First-principles data

Calculations on the reaction CH3* + H* → CH4(g) (recombinative desorption) at two neighbouring atoms of a step's edge (Si-CH3 and Si-H) on otherwise H-terminated Si(001)-(2×1) with nonrebonded SB steps (4.73 nm² cell) with HSE06-D3(BJ)//r2SCAN+rVV10 with a CCSD(T) cluster correction (remark: r2SCAN+rVV10 missed its lab check on barriers; a spin crossing wasn't calculated; a state with two lone dangling bonds may have a lower, spin-polarized form) yield a forward reaction barrier, E_a,fwd of 3.28 eV.

With RPBE//r2SCAN+rVV10, we obtain for the reaction Si2H6(g) → Si2H5* + H* (dissociative adsorption; Si2H5 goes to the Ge atom and H to the Si atom) at the two atoms of one dimer (bare Ge and bare Si) on 2×1 reconstruction of the clean Ge(001) surface (2.56 nm² cell) (remark: r2SCAN+rVV10 missed its lab check on barriers) a forward reaction barrier from the adsorbed state of 0.24 eV, a saddle-point energy relative to the separated reactants of 0.48 eV, an activation energy of the reverse reaction of 1.60 eV and an effective energy barrier (largest climb from any state to any later state on the path) of 0.48 eV.

With RPBE//r2SCAN+rVV10, we obtain for the reaction O-H* + HfCp2Me2 → O-Hf(C5H5)2Me* + CH4 (first ligand exchange) on silanol-terminated SiO2(101) in the α-cristobalite structure, α_OH = 4.9 OH/nm² (single silanols only) (1.63 nm² cell) (remark: r2SCAN+rVV10 missed its lab check on barriers) a forward reaction barrier from the adsorbed state of 0.67 eV, a saddle-point energy relative to the separated reactants of 0.95 eV, a reverse barrier from the adsorbed products of 2.56 eV and an energetic span δE, max(E_j − E_i) with state j after state i, desorption included of 0.95 eV.

With ωB97M-V//r2SCAN+rVV10, we obtain for the reaction C3H9OSi* + H* → C3H10OSi at a full inhibitor layer of methoxytrimethylsilane (bound by SiMe3(OMe) + H* → SiC3H9* + CH4O; 2.5 per nm²) on a-HfO2 with a surface OH coverage of 6.7 per nm² (1.19 nm² cell) (remark: r2SCAN+rVV10 missed its lab check on layers' densities and losses; one patch of a glass that a learned potential made) an activation energy (E_act) of 0.88 eV, a reaction energy ΔE, products in the adsorbed state of 0.82 eV, a ΔE_rxn (separated products) of 2.36 eV and an energy required to desorb the gaseous product of 1.54 eV.

With r2SCAN+rVV10, we obtain for the reaction Ga(C2H5)3(g) → Ga(C2H5)2* + C2H5* (dissociative adsorption; Ga(C2H5)2 goes to the As atom and C2H5 to the Ga atom) at a threefold atom at the trench's edge and the dimer atom that it bears (bare Ga and bare As) on adsorbate-free GaAs(001)-β2(2×4) (2.55 nm² cell) (remark: this method missed its lab check on barriers; no saddle was found; the barrier from the intact adsorbed state is unknown) an activation barrier from the start of the path of 0.00 eV.

Calculations on the reaction [C2H3O2]* + TiCl4 → Cl* + [C2H3O2]TiCl3* at a full inhibitor layer of acetic acid (bound by AcOH → C2H3O2* + ½ H2; 5.6 per nm²) on clean (100) surface of TiN (1.78 nm² cell) with rev-vdW-DF2//r2SCAN+rVV10 (remark: not checked against measurements; an unconfirmed saddle; the adsorbed precursor is ionized, so this holds only at about one per cell) yield a transition-state energy relative to the adsorbed state of 0.63 eV.